DFT results

interstitially incorporated Ni in H-containing amorphous SiOCN (11% H) (charge state 0, averaged over the lowest-energy site in each cell) was studied in r²SCAN (remark: this method missed its lab check; the glass is a bond-switching model), where its d_min(Ni–X), X = any neighbouring atom equals 1.88 Å.